We ran DFT-r2SCAN on In on Ga's site next to Mg on Ga's site in wurtzite GaN in P63mc (charge -1, Cs symmetry) and found that its average distance between the defect Mg atom and 4 neighboring N atoms is 2.026 Å and its net μ_spin is 0 μB.